First-principles data

Al(CH$_{3}$CH(CH$_{2}$)CH$_{3}$)Cl* → AlCl* + CH$_{3}$CH(CH$_{2}$)CH$_{3}$* on the Al-terminated Al$_{3}$Ta(110) surface | harmonic transition-state theory on r2SCAN+rVV10//rev-vdW-DF2 (remark: the same calculation in rev-vdW-DF2 missed its lab check on barriers; no saddle, and the path may rise further) | log10 of the rate constant of the forward reaction in s⁻¹ at 200 °C: 4.8 | log10 of the rate constant of the forward reaction in s⁻¹ at 300 °C: 6.3 | log10 of the rate constant of the forward reaction in s⁻¹ at 400 °C: 7.4 | log10 k$_{b}$ (s⁻¹ per site, unit coverages) at 300 °C: 13.1
InGaZnO$_{4}$ (indium gallium zinc oxide) [P2/m, No. 10], fluorine-aluminum pair ($\mathrm{F_{i}}$–$\mathrm{Al_{Ga}}$), Ga and Zn ordered in rows, charge 0, spin 1/2, about C1 symmetry, nucleus: In with 6 O at 2.14 to 2.25 Å, 4.94 Å from the atom with the most spin | HSE06 (remark: the isotropic part lacks core polarization) | isotropic hyperfine coupling constant a$_{iso}$ for ¹¹⁵In: -6.19 MHz | b(¹¹⁵In) (A∥ = a + 2b): 0.24 MHz
AlN (wurtzite), In content 16.7% of cation sites, fully relaxed, single Al$_{40}$In$_{8}$N$_{48}$ SQS, single domain | LDA (remark: not checked against measurements) | piezoelectric tensor component e$_{33}$: 1.45 C/m² | piezoelectric tensor component e$_{31}$: -0.64 C/m² | piezoelectric tensor component e$_{15}$: -0.40 C/m² | effective e$_{31}$ of a clamped film: -1.09 C/m²
Pca2_1 ZrO$_{2}$:(Al,Sc) with 6.25% Al and 6.25% Sc on the cation sublattice and 3.12% charge-compensating V_O on the O sublattice, zero stress, single Zr$_{28}$Al$_{2}$Sc$_{2}$O$_{62}$ SQS, single domain, axis 1 ∥ long axis, axis 3 ∥ P (fluorite reference) | HSE06 (remark: not checked against measurements; the polar phase is strongly distorted; a more distorted form of the stress-free polar phase is lower) | piezoelectric charge constant d33: -4.1 pm/V | piezoelectric charge constant d31: -2.3 pm/V | piezoelectric charge constant d32: -1.6 pm/V | piezoelectric charge constant d15: -1.4 pm/V | piezoelectric charge constant d24: 11.2 pm/V | piezoelectric strain coefficient d33,f of a laterally clamped film, along c: -5.11 pm/V
H-terminated Si(001)-(2×1), reaction Ge2H6(g) + H* → GeH3* + GeH4(g) (exchange with a surface group; the molecule's Ge atom gives one of its own H atoms to the leaving group, and takes the surface's) at a surface Ge atom next to Si, cell cross-section 2.36 nm² parallel to the surface | HSE06-D3(BJ)//r2SCAN+rVV10 (remark: not checked against measurements) | barrier height referenced to the adsorbed state: 1.69 eV | E$_{TS}$ relative to separated reactants: 1.16 eV | energy barrier of the reverse surface reaction, from adsorbed products: 1.85 eV | overall activation energy, largest rise from any state to a later one, with desorption included: 1.69 eV
clean W(110) surface, (cyclopentadienyl)tris(dimethylamido)hafnium adsorbed on a full inhibitor layer of CF3COOH (bound by CF3COOH → C2OF3* + O* + ½ H2; 3.4 per nm²), surface cell area 1.48 nm², p = 10 Pa | transition-state theory on optB88-vdW//r2SCAN+rVV10 (remark: not checked against measurements; the adsorbed precursor is ionized, so this holds only at about one per cell; with estimated vibrations) | base-10 logarithm of the equilibrium fractional coverage of the intact adsorbate at 250 °C, without reactions: -1.4
reaction Co(EtCp)2* + H* → Co(EtCp)* + EtCpH* on Si-terminated CoSi2(111), EtCpH: 1-ethylcyclopentadiene | rev-vdW-DF2 (remark: this method puts whole depositions too far uphill) | reaction energy at infinite separation of the adsorbed species: -1.40 eV
NiAl (nickel monoaluminide) [Pm$\bar{3}$m, No. 221], Ta solute, chemical-potential range limited by precipitation of the pure elements or by vacancies forming spontaneously, without other compounds as competing phases | r²SCAN (remark: this method missed its lab check; this route is in doubt) | equilibrium activation energy for diffusion by the Ni vacancy mechanism, relative to its most stable site (Ni-rich limit): 6.69 eV | activation energy for Al-vacancy-mediated diffusion at equilibrium under Ni-rich conditions, referenced to the most stable site: 2.77 eV | activation energy for Ni-vacancy-mediated diffusion at equilibrium under Al-rich conditions, referenced to the most stable site: 3.52 eV | equilibrium activation energy for diffusion by the Al vacancy mechanism, relative to its most stable site (Al-rich limit): 3.82 eV
amorphous In-Zn oxide (In:Zn = 1:5), O atom (neighbours Zn at 1.95 Å (which has 3 O), Zn at 2.00 Å (4 O), Zn at 2.02 Å (3 O), Zn at 2.06 Å (4 O); 2.53 Å from the defect) at an O vacancy (charge +1; the missing O was bonded to 1 In and 3 Zn; nearest metals Zn at 1.3 Å, Zn at 1.7 Å, Zn at 2.3 Å, In at 2.6 Å and Zn at 3.3 Å) | HSE06 on r2SCAN geometries (remark: not checked against measurements; a learned potential made the glass; it may ionize in a larger cell; this form is never the stable one in HSE06) | ¹⁷O isotropic hfcc: -74.4 MHz | oxygen-17 principal hyperfine parameter A of smallest magnitude: -63.1 MHz | intermediate-magnitude ¹⁷O A-tensor principal component: -64.0 MHz | largest-magnitude principal value of the ¹⁷O hyperfine tensor: -96.1 MHz
the aqueous cleavage of the Si-N bond of Si(NH2)3-N(CH3)2 (a cluster model of SiCN) by OH⁻, 3 further explicit waters, etchant at 1 mol/L, associative path | ωB97M-V/SMD//B3LYP-D4 (remark: this method missed its lab check; in ωB97M-V/SMD it lies below a neighboring minimum, so is no barrier from that side) | Gibbs energy ΔG of transition state 2 (transfer of hydrogen) relative to the infinitely separated reactants at 25 °C: 40.0 kJ/mol
N at the coincidence interface of Ru(0001) with N-terminated wurtzite AlN(000-1), solute coverage 1 atom per 0.76 nm², 4:3 coincidence cell, 30° rotation, AlN strained 0.5% and 0.5% | r²SCAN (remark: this method missed its lab check; an idealized interface, with no sites tried inside the AlN; includes a transfer of charge that parted faces wouldn't have) | Rice-Wang change in cleavage work per impurity atom (negative when embrittling), impurity left on the AlN side of the cleaved interface: -1.21 eV | change in Griffith work of interfacial separation due to the solute, per unit area, solute on the AlN free surface after cleavage: -0.26 J m-2
gas-phase dissociation GeMe3Br⁻ (in loosely held pieces) → GeMe3⁻ + Br | ωB97M-V//ωB97X-D3(BJ) (remark: not checked against measurements; the ion is at best metastable; a dipole-bound anion wouldn't show in this basis) | ΔE$_{diss}$(0 K): 2.45 eV
atomic H adsorbed on Ge(100)-(2×1), with one H on each dimer atom, areal density of adsorbates: 0.78 nm⁻² | r2SCAN+rVV10 (remark: at best metastable, as a reacted form is lower in r2SCAN+rVV10; a bond of the surface opens) | adsorbate net charge from Bader analysis: -0.32 e | VL shift upon adsorption: 0.02 eV | modulus of the adsorbate's Hirshfeld-projected spin magnetic moment: 0.01 Bohr magnetons
Si(001)-(2×1):H surface, apart from the reacting sites, reaction Si2H6(g) → SiH3* + SiH3* (dissociative adsorption) at neighbouring atoms of two dimers in one row (bare Si and bare Si), cell cross-section 2.36 nm² parallel to the surface | HSE06-D3(BJ)//r2SCAN+rVV10 (remark: r2SCAN+rVV10 missed its lab check on barriers) | barrier height referenced to the adsorbed state: 0.29 eV | E$_{TS}$ relative to separated reactants: -0.30 eV | reverse barrier: 2.68 eV | maximum uphill energy along the reaction pathway, from any state to any later one: 0.29 eV
short-circuited V(001)/PbTiO$_{3}$(001)/V(001) capacitor with a tetragonal P4mm film, single-domain TiO$_{2}$-terminated slab, 17 cation layers thick, bcc V constrained to the slab's in-plane lattice, abrupt contacts | LDA on r2SCAN+rVV10 geometries (remark: the same calculation in r2SCAN+rVV10 missed its lab check; the electrode is strained by up to 7.9%; sensitive to the k-mesh; carriers spilled into the film in r2SCAN+rVV10, so barriers and fields reflect a pinned band edge, not the interface; includes any change in the interface's bonding) | change in electron Schottky barrier height on polarization reversal (P away from minus toward the electrode): 0.31 eV
OH-terminated α-cristobalite SiO$_{2}$(101) bearing 4.9 single Si–OH groups per square nanometer, O atom (in Cl3MoO; bonded to Mo) of the adsorbed product of the step O-H* + MoOCl4 → O-MoOCl3* + HCl, adsorbed at an areal density of 0.61/nm² | r2SCAN+rVV10 (remark: the product may have lower forms) | O–Mo bond length: 1.65 Å | height h above the top non-H atom of the adsorbate-free slab: 2.9 Å
gas-phase reaction IrF3 → IrF2 + F | ωB97M-V//PBE0-D3(BJ) (remark: not checked against measurements) | enthalpy change for the reaction at 298 K: 293.1 kJ/mol
amorphous HfO2 with 6.7 OH per nm², C atom (bonded to 2 O and C) of intact adsorbed acetic acid, coverage 0.84 per nm² | r2SCAN on r2SCAN+rVV10 geometries (remark: one small patch, and a learned potential made the glass; less sure, as electrons probably drifted into a level that the hole pulls down) | final-state Bader charge of C, including the core-hole charge: 0.43 e | extra electrons in the adsorbate's Bader volumes with the core hole relative to the ground state (overestimate of charge transfer): 0.37
MoOBr(ads) → MoO(ads) + Br(ads) on the Mo(321) surface | rev-vdW-DF2 | transition-state Mo–Br bond length for the bond being broken: 2.98 Å | imaginary frequency of the transition state (magnitude, rigid slab): 48 cm⁻¹ | net Bader charge of the adsorbate at the transition state: -1.23 e | ZPE correction to the forward barrier: -0.01 eV
freestanding ZrO$_{2}$ membrane with (011) faces and 4 cation layers, derived from the polar oIII polymorph (Pca2_1), polar c axis, 38 Å² surface cell with 3 H$_{2}$O adsorbed per face and 1 H⁺ moved from the P+ face to the P− face | LDA on r2SCAN+rVV10 geometries (remark: not checked against measurements; some molecules are loosely bound and turn easily; sensitive to the arrangement of H) | vacuum level offset ΔE$_{vac}$ (positive polar face minus negative polar face): -0.06 eV
the reaction TiI4* + Si* → TiI3* + SiI* on Si/Ti-terminated C54-TiSi2(131) (axes a < b < c) | rev-vdW-DF2 (remark: this method puts whole depositions too far uphill; the surface itself rearranges) | reaction energy at infinite separation of the adsorbed species: 0.61 eV
BN (boron nitride) [F$\bar{4}$3m, No. 216], Cu in an interstitial site at the intrinsic (111) stacking fault, q = +1 | r²SCAN | QTAIM charge of Cu at the energetically most favorable site in the fault: 0.54 e | nearest-neighbour distance of Cu at the lowest-energy site in the fault: 1.723 Å | net atomic charge of Cu from Bader analysis, far from the fault: 0.56 e | shortest interatomic distance to Cu at a site far from the fault: 1.758 Å
gas-phase reaction Ru(EtCp)Et(CO)2 + SiH4 → Ru(EtCp)H(CO)2 + SiH3Et | transition-state theory on PBE0-D3(BJ) (remark: not checked against measurements; oxidative addition wasn't searched) | log10(k$_{obs}$/s⁻¹) under pseudo-first-order conditions, 100 Pa co-reactant, 200 °C: -29.7 | log10(k$_{obs}$/s⁻¹) under pseudo-first-order conditions, 100 Pa co-reactant, 300 °C: -24.1 | log10(k$_{obs}$/s⁻¹) under pseudo-first-order conditions, 100 Pa co-reactant, 400 °C: -20.1
free-standing (11$\bar{2}$0)-cut membrane of corundum-structured Al$_{2}$O$_{3}$ (R$\bar{3}$c) comprising 6 cationic layers, planes indexed in a 4.8 × 4.8 × 13.0 Å lattice, strained by +2% along both in-plane axes, bare surfaces | r2SCAN+rVV10 (remark: this method missed its lab check) | relative change in interlayer spacing from the bulk value for cation layers 1 and 2 (layer 1 at the surface, mean of the two faces): -0.8 % | relative change in interlayer spacing from the bulk value for cation layers 2 and 3 (layer 1 at the surface, mean of the two faces): 0.3 % | relative change in interlayer spacing from the bulk value for cation layers 3 and 4 (layer 1 at the surface, mean of the two faces): 0.0 %
β-Si3N4(0001) with 6.0 NH2 and 6.0 NH per nm², reaction N-H* + MgCp2 → N-Mg(C5H5)* + CpH (first ligand exchange), 1.50 nm² cell | ωB97M-V//r2SCAN+rVV10 (remark: not checked against measurements) | adsorption energy prior to reaction, negative for binding: -0.80 eV | reaction energy ΔE, separated reactants → separated products: 0.09 eV | energy of reaction from isolated reactants to isolated products, at the best site identified: -0.31 eV | energy of reaction from isolated reactants to adsorbed products, before any product desorbs: 0.29 eV
an extra C atom in amorphous Ti42Si8N50, in one cell, at the highest saddle of the easiest endless path, with nearby atoms N 1.86, Ti 1.98, Ti 2.00, Ti 2.10, Ti 2.50 Å away, without zero-point energy | PBEsol on rescaled r2SCAN geometries (remark: not checked against measurements; the glass itself settled at a saddle, which makes this unsure; for H in metallic glasses such barriers are mostly above the measured ones; a learned potential made the glass) | activation energy of permeation (per atom, from diamond): 3.23 eV | E$_{a}$,diff: 3.48 eV
Si(CH3)3(OC(CF3)(CHC(CF3)(O))) adsorbed on Cu(111) | rev-vdW-DF2 (remark: this method missed its lab check) | ΔE$_{ads}$ (negative for stable adsorption): -0.79 eV | formation energy w.r.t. CH$_{4}$(g), SiH$_{4}$(g), H$_{2}$O(g), HF(g) and H$_{2}$(g): 9.11 eV
wz-GaN:Li,Hf with 2.08% Li and 4.17% Hf as percentages of all cation sites, zero pressure, one Ga$_{45}$Hf$_{2}$LiN$_{48}$ SQS | r²SCAN (remark: the same calculation in r2SCAN+rVV10 missed its lab check) | ordinary component of the high-frequency dielectric tensor, E ⊥ c: 5.46 | ε$_{∞}$,∥: 5.64
the reaction SiCl* → Cl* + Si* on Co/Si-terminated CoSi(100) | rev-vdW-DF2 (remark: this method missed its lab check) | energy barrier for the surface reaction from the adsorbed initial state: 0.09 eV
cleavage of the SO$_{2}$Br–Br bond in gas-phase SO$_{2}$Br$_{2}$ | ωB97M-V//ωB97X-D3(BJ) (remark: not checked against measurements) | D_0: 1.75 eV
TaN [P-6m2], randomly placed O atoms on N sites, 11.8 per 100 lattice sites, or 24% of the N sites | PBEsol | typical O–O nearest-neighbor distance: 2.88 Å | typical shortest O–N distance for each O atom: 2.88 Å | typical shortest O–Ta distance for each O atom: 2.23 Å | typical N–N nearest-neighbor distance: 2.90 Å | typical shortest N–Ta distance for each N atom: 2.20 Å | typical Ta–Ta nearest-neighbor distance: 2.87 Å
MoF$_{6}$ adsorbate on the silicon-terminated (112) face of tetragonal-phase MoSi$_{2}$ | rev-vdW-DF2 (remark: this method missed its lab check) | ΔE$_{ads}$ (negative for stable adsorption): -2.46 eV | E$_{f}$ [reference phases: Mo(s), HF(g), H$_{2}$(g)]: -3.90 eV